First-principles data

We ran r2SCAN+rVV10 on HCoO$_{2}$ in P2$_{1}$, monoclinic and found that its average Co-site bond length (6 nearest neighbors) is 1.900 Å.